| formula | symmetry | case | method | remark | density of states within about 0.4 eV of the Fermi level [states/eV per atom] |
|---|---|---|---|---|---|
| Ta5MoN6 | P-6 | neutral Ta vacancy (site 1 of 4), 36-atom cell | r²SCAN | - | 0.186 |
| CaMg6La | P-6m2, #187 | neutral Ca vacancy defect (VCa), 48-site supercell | LDA | - | 0.680 |
| kagome metal potassium vanadium antimonide | - | Si at the Sb position (Si_Sb) (3-fold site), on 1 of 15 sublattice sites | TM | - | 0.561 |
| SrAuP | Pmmm, #47 | neutral P vacancy defect (VP), 24-site supercell | r²SCAN | - | 0.215 |
| PtNiCu2Al6 | P3m1, #156 | neutral Al vacancy defect (VAl) (site 3 of 6), 30-site supercell | LDA | - | 0.237 |
| Sr2IrZn | R3m, #160 | - | HISS | - | 0.494 |
| Mg3Pd3Ga2 | Cmcm, #63 | - | HSE03 | - | 0.307 |
| Au5AgGa2 | I4/mcm, #140 | - | r²SCAN+D3(BJ)-ATM | - | 0.238 |
| SnSi4C | Cm, #8 | neutral C vacancy defect (VC) (next to 4 Si), 36-site supercell | MS2 | - | 0.172 |
| Nb6RuAu | Pm-3, #200 | - | r²SCAN | - | 0.766 |
| Zr3InC | C2/m, #12 | - | r²SCAN | - | 0.465 |
| La3SnO3 | P-1, #2 | - | PBEsol | doubtful | 0.232 |